Relaxed structures from a DFT study of interstitial O near the interface of amorphous HfO2 on amorphous InGaZnO4

They can include metastable forms and reference structures, such as a clean host or a free molecule. Learned potentials proposed many of the starting structures, and made any amorphous part.

A periodic cell (Ga20Hf40In20O161Zn20), relaxed in r2SCAN:
261
Lattice="11 0 0 0 11 0 0 0 26.3517" pbc="T T T"
O 7.884 1.044 0.052
O 6.07 8.403 0.107
O 2.72 3.163 0.182
In 1.718 9.315 0.23
O 4.369 5.737 0.427
O 5.2 0.087 0.455
O 3.446 8.288 0.662
Ga 0.745 4.394 0.758
In 9.531 2.154 0.896
O 10.28 5.618 0.902
Zn 5.214 2.024 0.992
O 0.204 7.962 1.121
O 7.632 9.787 1.541
Zn 6.996 7.583 1.637
O 7.176 5.487 1.707
In 4.823 9.591 1.82
O 0.745 10.312 1.846
In 1.887 1.064 1.894
O 1.813 5.395 1.933
In 9.701 9.586 1.871
O 0.718 2.869 2.01
Zn 7.252 0.609 2.055
In 3.637 6.624 2.197
O 3.688 2.113 2.267
O 6.632 2.45 2.322
Ga 8.964 5.551 2.329
O 8.792 7.501 2.368
Ga 0.651 6.799 2.496
O 9.245 0.874 2.652
O 9.206 3.695 2.692
Zn 2.933 3.784 2.824
Zn 6.144 4.228 2.811
O 5.353 7.779 2.796
O 3.192 10.446 2.848
O 1.994 7.845 3.132
O 4.485 4.899 3.421
O 5.847 10.88 3.402
Ga 1.599 9.637 3.588
O 10.477 5.956 3.671
Zn 4.211 0.916 3.767
Zn 8.102 2.469 3.836
In 0.091 3.857 3.824
O 10.359 9.323 3.939
O 1.225 0.637 4.102
O 2.007 4.02 4.541
O 7.694 6 4.526
In 10.191 0.414 4.605
In 9.135 7.647 4.553
In 5.793 7.201 4.758
Ga 6.834 10.399 4.847
O 3.674 6.823 4.948
O 6.755 3.269 5.046
O 7.292 8.671 5.004
O 8.165 0.695 5.234
O 10.209 2.641 5.229
O 3.724 1.74 5.432
O 2.058 9.44 5.448
In 3.651 4.803 5.53
Ga 7.272 4.815 5.875
In 2.008 0.633 6.109
Zn 5.417 2.176 6.088
Ga 2.998 8.013 6.126
O 5.965 0.099 6.333
O 5.648 5.615 6.301
O 9.92 7.543 6.5
O 10.956 10.761 6.508
O 4.758 8.473 6.712
Zn 0.4 8.819 6.786
Ga 10.627 3.069 6.972
Ga 7.73 0.988 7.091
O 0.075 4.786 7.433
O 8.339 4.899 7.386
O 1.827 7.443 7.41
Ga 4.87 10.145 7.475
O 0.991 1.936 7.63
O 3.29 4.502 7.564
Ga 9.756 6.112 7.597
O 6.457 2.253 7.718
Zn 5.554 6.96 7.725
O 3.134 10.725 7.717
O 9.183 2.177 7.781
Zn 1.751 5.618 8.087
O 8.45 10.601 8.071
In 10.39 0.401 8.454
O 7.196 7.268 8.684
O 0.587 9.546 8.844
In 7.79 3.477 8.927
O 5.741 10.41 9.048
Zn 2.021 2.275 9.181
Ga 4.198 4.53 9.255
O 4.506 6.439 9.253
O 10.249 6.685 9.337
In 7.554 9.191 9.259
Ga 2.371 9.997 9.264
Zn 5.497 1.39 9.445
O 3.93 2.675 9.554
O 6.093 4.476 10.007
O 3.637 8.899 9.999
O 2.395 5.39 10.105
Ga 10.89 8.342 10.08
O 2.151 0.466 10.298
O 7.17 1.964 10.285
O 10.088 0.936 10.422
Ga 3.147 7.135 10.536
O 9.023 3.971 10.582
In 6.324 6.592 10.554
O 9.264 9.043 10.605
Ga 9.628 5.695 10.784
O 1.336 2.755 10.959
O 1.388 7.9 11.072
O 6.481 8.767 11.09
Ga 4.913 9.836 11.102
O 5.057 0.664 11.311
In 8.302 0.645 11.364
Zn 0.645 0.607 11.569
In 3.39 1.835 11.582
Ga 1.702 4.412 11.641
O 8.176 6.433 11.62
Zn 6.754 3.332 11.706
O -0.001 5.217 11.907
O 4.536 6.74 11.872
O 3.49 3.914 12.147
In 9.867 3.223 12.439
In 8.573 8.441 12.553
O 0.272 9.941 12.561
O 4.222 9.406 12.781
O 7.929 2.163 12.889
Ga 4.46 5.225 12.886
Ga 1.052 8.318 12.962
O 8.058 10.495 13.027
O 6.185 4.526 13.139
O 10.773 1.548 13.199
O 2.64 1.003 13.328
O 2.008 6.684 13.444
O 10.383 7.478 13.36
Zn 5.513 8.25 13.487
O 1.168 3.909 13.588
Zn 7.761 5.782 13.707
O 7.209 7.613 13.843
O 9.385 4.593 13.98
Zn 10.272 10.709 13.956
Hf 0.218 5.717 14.128
Zn 3.277 10.311 14.155
Hf 1.427 2.116 14.463
Hf 7.421 0.965 14.622
O 4.257 5.514 14.714
O 1.844 8.85 14.734
O 5.654 2.254 15.054
Hf 2.984 7.129 15.265
O 4.704 8.212 15.32
Hf 5.67 4.232 15.392
O 8.969 10.878 15.388
O 0.67 0.313 15.515
O 8.427 2.353 15.72
O 7.343 5.197 15.672
O 6.088 10.825 15.714
O 2.878 2.618 15.836
O 1.644 5.648 15.828
O 0.087 2.794 15.924
O 10.194 6.011 15.91
O 3.348 10.728 16.057
Hf 9.187 4.262 16.194
Hf 4.521 1.262 16.51
Hf 10.002 1.156 16.572
Hf 1.302 9.73 16.709
Hf 5.836 9.038 16.77
O 7.513 8.046 16.919
O 2.397 7.848 17.132
O 10.8 8.255 17.126
O 5.375 4.269 17.324
Hf 0.597 6.408 17.445
Hf 1.762 3.352 17.47
O 10.881 4.335 17.65
O 10.476 10.599 17.817
O 5.087 7.4 17.904
O 5.845 1.463 18.022
O 8.305 4.611 17.962
Hf 6.745 6.103 18.138
Hf 9.037 8.752 18.13
O 9.328 1.979 18.299
O 3.465 2.276 18.252
O 2.244 10.255 18.346
O 5.098 9.916 18.517
O 1.023 1.97 18.639
O 2.11 5.141 18.551
O 7.953 10.4 18.551
Hf 3.541 8.492 19.005
Hf 5.21 3.209 19.138
O 8.117 7.178 19.19
Hf 9.824 3.779 19.304
O 10.585 6.122 19.316
Hf 9.663 0.416 19.637
Hf 6.306 0.246 19.738
Hf 2.557 0.838 19.666
O 5.84 5.283 19.686
O 1.662 7.766 19.682
O 9.974 8.939 19.967
O 6.839 2.491 20.141
O 4.554 1.27 20.356
Hf 1.385 5.761 20.375
O 0.507 0.172 20.612
O 8.641 4.775 20.555
O 2.995 9.921 20.606
O 0.428 4.022 20.718
O 4.261 7.59 20.652
O 9.682 2.2 20.763
O 4.153 3.831 20.776
O 8.104 0.17 20.917
Hf 9.259 6.691 20.905
Hf 0.793 9.122 21.033
O 2.266 1.993 21.359
O 5.986 9.919 21.433
Hf 4.673 5.714 21.58
Hf 7.52 3.519 21.72
O 0.158 7.026 21.74
Hf 0.379 2.221 21.858
O 7.908 7.832 21.851
O 2.546 5.929 21.988
Hf 4.188 9.224 22.242
Hf 4.116 2.334 22.301
O 6.521 5.199 22.262
Hf 7.907 9.786 22.394
O 2.076 8.694 22.599
O 10.082 9.558 22.564
O 4.032 0.225 22.819
O 6.146 2.402 22.85
O 8.964 5.662 22.884
O 5.125 7.38 23.076
O 4.183 4.294 23.211
O 8.675 2.902 23.26
O 0.623 0.82 23.468
O 0.361 3.378 23.506
Hf 7.236 6.731 23.53
Hf 1.518 6.975 23.453
O 8.524 0.107 24.01
O 7.259 8.759 24.11
O 3.215 2.116 24.235
Hf 9.701 4.399 24.32
Hf 10.4 10.422 24.377
O 6.129 0.29 24.545
O 3.997 9.278 24.485
Hf 7.272 2.009 24.592
O 0.081 6.017 24.619
O 2.973 6.437 24.664
Hf 4.128 0.251 24.845
O 5.874 5.789 24.875
O 0.596 8.622 24.882
Hf 1.229 2.062 24.998
Hf 4.128 4.364 25.182
O 8.436 6.379 25.283
Hf 4.589 7.442 25.309
O 8.262 3.608 25.626
O 2.052 4.147 25.619
O 5.592 2.963 25.666
Hf 7.269 10.025 25.781
O 10.811 0.805 25.928
O 10.757 3.325 25.948
Hf 10.132 7.28 25.872
O 9.299 9.258 25.915
O 2.395 0.336 26.093
Zn 7.048 5.001 26.214

A periodic cell (Ga20Hf40In20O161Zn20), relaxed in r2SCAN:
261
Lattice="11 0 0 0 11 0 0 0 26.3517" pbc="T T T"
O 7.919 1.021 0.066
O 6.084 8.327 0.06
In 1.729 9.254 0.265
O 4.33 5.717 0.423
O 5.193 0.039 0.46
Ga 1.076 4.606 0.523
O 3.496 8.301 0.705
In 9.658 2.239 0.91
O 10.386 5.673 0.909
Zn 5.275 1.961 1.037
O 0.124 8.038 1.156
O 7.61 9.751 1.524
Zn 6.993 7.538 1.637
O 7.202 5.452 1.69
O 0.763 10.316 1.843
In 1.899 1.051 1.9
O 0.71 2.775 1.925
In 4.854 9.582 1.876
In 9.696 9.581 1.877
Zn 7.333 0.611 2.049
O 1.804 5.287 2.149
O 3.695 2.129 2.216
In 3.598 6.593 2.225
Ga 9.008 5.545 2.279
O 6.648 2.427 2.375
O 8.772 7.479 2.387
Ga 0.607 6.781 2.462
O 9.283 0.845 2.632
O 9.229 3.684 2.631
O 5.35 7.739 2.79
Zn 2.982 3.737 2.93
Zn 6.187 4.22 2.851
O 3.21 10.442 2.87
O 1.964 7.838 3.086
O 5.876 10.881 3.393
O 4.519 4.888 3.459
Ga 1.595 9.626 3.584
Zn 4.236 0.925 3.746
In 0.164 3.844 3.703
O 10.457 5.937 3.671
Zn 8.163 2.488 3.856
O 10.353 9.316 3.944
O 1.242 0.62 4.11
O 7.66 6.001 4.549
In 10.207 0.412 4.591
O 2.018 3.911 4.632
In 9.127 7.625 4.55
In 5.783 7.186 4.763
Ga 6.854 10.396 4.845
O 3.653 6.813 4.947
O 7.285 8.664 5.001
O 6.789 3.269 5.056
O 8.183 0.694 5.23
O 10.214 2.674 5.154
O 3.759 1.718 5.421
O 2.044 9.418 5.446
In 3.643 4.801 5.567
Ga 7.263 4.82 5.899
In 2.023 0.637 6.098
Zn 5.447 2.171 6.073
Ga 2.991 8.005 6.136
O 5.987 0.093 6.334
O 5.628 5.603 6.328
O 9.919 7.548 6.5
O 10.962 10.773 6.506
O 4.755 8.468 6.707
Zn 0.395 8.828 6.774
Ga 10.649 3.081 6.902
Ga 7.75 0.994 7.082
O 0.076 4.786 7.432
O 8.334 4.918 7.403
O 1.828 7.446 7.43
Ga 4.879 10.144 7.464
O 1.006 1.954 7.604
O 3.278 4.499 7.597
Ga 9.765 6.114 7.593
O 9.205 2.193 7.741
O 6.471 2.254 7.716
Zn 5.553 6.967 7.733
O 3.142 10.721 7.705
Zn 1.742 5.62 8.106
O 8.462 10.623 8.089
In 10.407 0.428 8.445
O 7.196 7.28 8.687
O 0.591 9.559 8.843
In 7.812 3.474 8.921
O 5.742 10.408 9.045
Zn 2.031 2.296 9.161
Ga 4.206 4.535 9.27
O 4.512 6.444 9.267
O 10.258 6.693 9.336
In 7.561 9.2 9.256
Ga 2.377 10.002 9.255
Zn 5.51 1.392 9.434
O 3.942 2.676 9.556
O 6.103 4.479 10.014
O 3.639 8.907 10.005
O 2.4 5.399 10.12
Ga 10.896 8.353 10.074
O 2.16 0.477 10.283
O 7.183 1.966 10.277
O 10.095 0.956 10.418
Ga 3.151 7.144 10.542
O 9.033 3.977 10.58
In 6.332 6.598 10.554
O 9.27 9.053 10.609
Ga 9.638 5.701 10.78
O 1.347 2.76 10.95
O 1.39 7.906 11.075
O 6.489 8.774 11.092
Ga 4.92 9.843 11.101
O 5.074 0.67 11.309
In 8.309 0.642 11.353
Zn 0.656 0.624 11.557
In 3.4 1.835 11.571
Ga 1.71 4.413 11.644
O 8.184 6.435 11.62
Zn 6.754 3.333 11.697
O 0.004 5.22 11.911
O 4.545 6.749 11.885
O 3.502 3.914 12.144
In 9.865 3.224 12.432
In 8.572 8.445 12.551
O 0.294 9.959 12.557
O 4.227 9.418 12.783
O 7.932 2.164 12.883
Ga 4.467 5.226 12.885
Ga 1.057 8.331 12.96
O 8.069 10.501 13.024
O 6.188 4.521 13.143
O 10.789 1.564 13.2
O 2.661 1.017 13.331
O 2.01 6.696 13.449
O 10.389 7.49 13.361
Zn 5.508 8.241 13.473
O 1.19 3.924 13.59
Zn 7.76 5.782 13.696
O 7.207 7.613 13.838
Zn 10.283 10.722 13.944
O 9.39 4.598 13.975
Hf 0.221 5.724 14.121
Zn 3.288 10.323 14.162
Hf 1.446 2.129 14.46
Hf 7.431 0.969 14.616
O 4.258 5.517 14.715
O 1.852 8.861 14.739
O 5.664 2.257 15.067
Hf 2.985 7.133 15.266
O 4.705 8.215 15.318
Hf 5.669 4.234 15.393
O 8.983 10.883 15.378
O 0.688 0.323 15.512
O 8.444 2.358 15.704
O 7.343 5.199 15.66
O 6.104 10.836 15.73
O 2.894 2.623 15.848
O 1.648 5.649 15.833
O 0.108 2.805 15.926
O 10.198 6.015 15.907
O 3.371 10.735 16.07
Hf 9.185 4.27 16.185
Hf 4.538 1.272 16.529
Hf 10.016 1.163 16.559
Hf 1.3 9.734 16.705
Hf 5.826 9.048 16.767
O 7.499 8.049 16.903
O 2.395 7.851 17.136
O 10.798 8.259 17.116
O 5.391 4.276 17.334
Hf 0.594 6.413 17.439
Hf 1.765 3.357 17.471
O 10.877 4.335 17.661
O 10.471 10.601 17.797
O 8.296 4.607 17.945
O 5.077 7.407 17.913
O 5.858 1.477 18.056
Hf 6.713 6.09 18.135
Hf 9.021 8.761 18.098
O 9.311 1.962 18.284
O 3.474 2.284 18.271
O 2.233 10.251 18.352
O 5.086 9.922 18.523
O 7.932 10.398 18.532
O 1.027 1.972 18.631
O 2.103 5.146 18.567
Hf 3.533 8.493 19.012
Hf 5.221 3.225 19.176
O 8.101 7.188 19.179
Hf 9.805 3.74 19.29
O 10.577 6.144 19.312
Hf 9.642 0.395 19.627
Hf 6.291 0.234 19.746
Hf 2.567 0.844 19.662
O 5.81 5.294 19.688
O 1.649 7.769 19.683
O 9.948 9.003 19.939
O 6.836 2.548 20.205
O 4.566 1.272 20.384
Hf 1.351 5.755 20.369
O 8.602 4.758 20.499
O 0.515 0.183 20.588
O 3.007 9.927 20.599
O 9.706 2.166 20.739
O 0.399 4.026 20.719
O 4.233 7.58 20.677
O 4.135 3.832 20.814
O 8.075 0.155 20.909
Hf 9.2 6.653 20.866
Hf 0.767 9.154 20.982
O 2.279 1.983 21.366
O 5.965 9.878 21.444
Hf 4.597 5.712 21.615
O 0.089 7.052 21.712
Hf 7.513 3.592 21.792
Hf 0.389 2.184 21.852
O 7.908 7.793 21.879
O 2.468 5.958 22.042
Hf 4.128 2.309 22.33
O 6.426 5.231 22.277
Hf 4.151 9.21 22.261
Hf 7.891 9.762 22.389
O 2.019 8.736 22.564
O 10.067 9.571 22.552
O 4.028 0.191 22.841
O 8.807 5.499 22.843
O 6.144 2.447 22.913
O 8.716 2.821 23.242
O 4.942 7.314 23.18
O 4.092 4.301 23.262
O 0.644 0.802 23.445
Hf 1.365 7.044 23.374
O 0.433 3.365 23.489
Hf 7.218 6.703 23.573
O 8.502 0.083 24.007
O 7.199 8.747 24.081
O 3.306 2.081 24.289
Hf 9.734 4.331 24.282
O 10.871 6.078 24.34
Hf 10.41 10.431 24.363
O 3.91 9.221 24.531
O 6.12 0.273 24.561
Hf 7.331 1.942 24.604
Hf 4.117 0.194 24.882
O 5.872 5.758 24.907
O 2.642 6.292 24.9
O 0.605 8.657 24.862
Hf 1.244 2.081 25.016
Hf 4.158 4.212 25.227
O 8.434 6.406 25.293
Hf 4.595 7.396 25.398
O 8.322 3.563 25.623
O 5.64 2.938 25.736
Hf 10.189 7.26 25.846
Hf 7.284 9.999 25.778
O 10.764 0.897 25.872
O 10.882 3.493 25.894
O 9.299 9.239 25.875
O 2.366 0.358 26.099
O 2.422 3.573 26.081
O 1.73 6.373 26.072
Zn 7.096 4.955 26.203

A periodic cell (Ga20Hf40In20O161Zn20, charge +1, net moment 1 μB), relaxed in r2SCAN:
261
Lattice="11 0 0 0 11 0 0 0 26.3517" pbc="T T T"
O 7.84 1.023 0.042
O 6.018 8.359 0.121
O 4.252 5.579 0.232
In 1.75 9.32 0.243
O 5.162 0.076 0.439
Ga 0.941 4.363 0.735
O 3.417 8.183 0.731
In 9.48 2.21 0.863
O 10.422 5.654 0.946
Zn 5.247 2.032 1.002
O 0.186 8.031 1.096
O 4.459 5.217 1.478
O 7.609 9.767 1.528
O 7.18 5.457 1.713
Zn 6.98 7.564 1.669
In 4.823 9.564 1.801
O 0.739 10.351 1.816
In 1.894 1.077 1.905
In 9.694 9.623 1.852
O 0.817 2.901 2.001
O 1.879 5.455 2.002
Zn 7.261 0.606 2.061
O 3.681 2.152 2.214
O 6.654 2.458 2.322
Ga 8.985 5.535 2.297
O 8.8 7.489 2.345
Ga 0.552 6.764 2.402
O 9.252 0.875 2.619
O 9.24 3.675 2.631
In 3.486 6.793 2.722
O 3.175 10.419 2.833
O 5.359 7.795 2.88
Zn 3.037 3.783 2.98
Zn 6.2 4.221 2.957
O 1.766 7.87 3.249
O 5.842 10.875 3.381
Ga 1.518 9.691 3.609
Zn 4.206 0.91 3.731
O 10.432 5.936 3.666
Zn 8.158 2.477 3.84
In 0.127 3.871 3.798
O 4.585 4.745 3.792
O 10.34 9.371 3.925
O 1.219 0.66 4.097
In 9.163 7.647 4.543
In 10.183 0.443 4.613
O 1.997 4.08 4.607
O 7.684 6.022 4.566
Ga 6.842 10.418 4.831
O 3.665 6.848 4.936
In 5.851 7.231 4.855
O 7.342 8.706 5.01
O 6.829 3.278 5.065
O 8.163 0.721 5.222
O 10.21 2.668 5.203
O 3.736 1.743 5.4
O 2.07 9.486 5.454
In 3.655 4.788 5.674
Ga 7.269 4.834 5.918
Zn 5.443 2.18 6.043
In 2.021 0.655 6.113
Ga 2.991 8.056 6.131
O 5.968 0.112 6.315
O 5.658 5.659 6.382
O 9.934 7.558 6.497
O 10.963 10.784 6.505
O 4.769 8.477 6.698
Zn 0.396 8.841 6.806
Ga 10.636 3.095 6.954
Ga 7.737 1.011 7.087
O 0.08 4.805 7.445
O 8.347 4.922 7.414
O 1.84 7.457 7.408
Ga 4.882 10.161 7.465
O 1.004 1.963 7.616
Ga 9.764 6.133 7.604
O 6.456 2.272 7.704
O 3.259 4.514 7.659
O 3.147 10.733 7.714
O 9.193 2.198 7.763
Zn 5.551 7 7.792
O 8.458 10.623 8.065
Zn 1.726 5.654 8.155
In 10.397 0.428 8.451
O 7.213 7.289 8.711
O 0.594 9.562 8.842
In 7.797 3.487 8.93
O 5.75 10.421 9.038
Zn 2.023 2.306 9.179
Ga 4.2 4.546 9.33
O 4.513 6.455 9.305
O 10.272 6.706 9.343
In 7.566 9.217 9.265
Ga 2.38 10.014 9.265
Zn 5.503 1.403 9.439
O 3.938 2.682 9.57
O 6.099 4.489 10.043
O 3.646 8.916 10
O 2.397 5.422 10.147
Ga 10.897 8.37 10.09
O 2.15 0.485 10.291
O 7.179 1.97 10.273
O 10.095 0.957 10.418
O 9.025 3.99 10.581
In 6.343 6.61 10.582
Ga 3.155 7.165 10.576
O 9.27 9.066 10.613
Ga 9.637 5.712 10.784
O 1.342 2.773 10.96
O 1.394 7.928 11.085
O 6.49 8.79 11.099
Ga 4.92 9.855 11.103
O 5.072 0.678 11.311
In 8.308 0.655 11.358
Zn 0.649 0.616 11.567
In 3.395 1.839 11.579
O 8.192 6.45 11.634
Zn 6.757 3.341 11.707
Ga 1.706 4.421 11.664
O 10.994 5.224 11.919
O 4.553 6.763 11.912
O 3.51 3.923 12.136
In 9.859 3.235 12.432
In 8.576 8.456 12.56
O 0.271 9.953 12.564
O 4.213 9.415 12.77
O 7.923 2.172 12.884
Ga 4.47 5.228 12.892
Ga 1.048 8.33 12.97
O 8.079 10.512 13.029
O 10.764 1.56 13.194
O 6.201 4.539 13.155
O 2.633 1.004 13.318
O 2.007 6.684 13.443
O 10.383 7.488 13.373
Zn 5.501 8.238 13.459
O 1.179 3.918 13.588
Zn 7.773 5.807 13.725
O 7.207 7.632 13.85
Zn 10.251 10.721 13.944
O 9.38 4.596 13.989
Hf 0.213 5.722 14.127
Zn 3.273 10.313 14.143
Hf 1.419 2.116 14.449
Hf 7.421 0.968 14.615
O 4.254 5.498 14.722
O 1.841 8.846 14.735
O 5.654 2.25 15.04
Hf 2.985 7.114 15.258
O 4.699 8.204 15.3
Hf 5.686 4.228 15.37
O 8.963 10.879 15.395
O 0.664 0.311 15.513
O 8.425 2.356 15.719
O 7.344 5.22 15.701
O 6.085 10.82 15.7
O 2.874 2.61 15.821
O 1.64 5.637 15.827
O 0.085 2.794 15.918
O 10.192 6.011 15.916
O 3.346 10.719 16.046
Hf 9.193 4.258 16.194
Hf 4.516 1.254 16.487
Hf 10.002 1.153 16.571
Hf 5.834 9.029 16.74
Hf 1.295 9.72 16.686
O 7.511 8.032 16.914
O 2.396 7.836 17.125
O 10.801 8.25 17.122
O 5.377 4.27 17.304
Hf 1.763 3.346 17.449
Hf 0.598 6.401 17.44
O 10.88 4.325 17.65
O 10.463 10.59 17.823
O 5.082 7.389 17.878
O 5.851 1.448 18.003
O 8.307 4.599 17.97
Hf 6.76 6.105 18.09
Hf 9.038 8.742 18.12
O 3.468 2.257 18.228
O 9.325 1.978 18.3
O 2.243 10.233 18.328
O 2.11 5.131 18.541
O 5.096 9.9 18.498
O 7.95 10.388 18.549
O 1.023 1.949 18.609
Hf 3.538 8.477 18.968
Hf 5.229 3.203 19.085
O 8.117 7.166 19.176
Hf 9.817 3.784 19.303
O 10.584 6.1 19.32
Hf 9.649 0.419 19.629
Hf 2.534 0.823 19.62
Hf 6.306 0.224 19.707
O 5.856 5.284 19.664
O 1.661 7.747 19.671
O 9.97 8.874 19.973
O 6.832 2.485 20.139
O 4.544 1.238 20.332
Hf 1.382 5.737 20.36
O 0.49 0.149 20.592
O 8.642 4.78 20.569
O 4.274 7.59 20.627
O 2.974 9.903 20.591
O 4.132 3.817 20.679
O 0.433 4.001 20.716
O 9.671 2.195 20.765
O 8.094 0.148 20.912
Hf 9.255 6.71 20.896
Hf 0.796 9.097 21.013
O 2.253 1.964 21.335
O 5.965 9.914 21.424
Hf 4.685 5.695 21.483
Hf 7.515 3.518 21.709
O 0.165 7.005 21.748
Hf 0.371 2.207 21.852
O 7.869 7.816 21.854
O 2.562 5.932 21.96
Hf 4.124 2.274 22.192
Hf 4.165 9.22 22.204
O 6.495 5.196 22.274
Hf 7.876 9.775 22.39
O 2.075 8.67 22.592
O 10.043 9.535 22.567
O 3.999 0.212 22.814
O 6.141 2.385 22.84
O 8.951 5.676 22.893
O 4.143 4.246 23.046
O 5.074 7.394 23.089
O 8.676 2.909 23.252
O 0.611 0.804 23.446
Hf 1.534 6.941 23.43
O 0.377 3.381 23.507
Hf 7.234 6.713 23.539
O 8.499 0.11 23.993
O 7.232 8.732 24.122
O 3.26 2.158 24.225
Hf 9.704 4.403 24.322
Hf 10.389 10.41 24.354
O 6.109 0.254 24.522
O 3.924 9.288 24.518
Hf 7.284 1.96 24.558
O 0.088 6.025 24.598
O 2.974 6.308 24.69
Hf 4.118 0.276 24.841
O 5.847 5.803 24.928
O 0.614 8.637 24.882
Hf 1.159 2.067 25.009
Hf 4.005 4.127 24.956
Hf 4.55 7.479 25.226
O 8.463 6.328 25.303
O 5.536 2.938 25.635
O 8.253 3.559 25.628
Hf 7.248 10.002 25.784
O 10.734 0.852 25.892
O 10.761 3.4 25.947
Hf 10.153 7.293 25.858
O 9.279 9.252 25.884
O 2.278 3.672 25.974
O 2.364 0.416 26.078
Zn 7.074 4.977 26.204
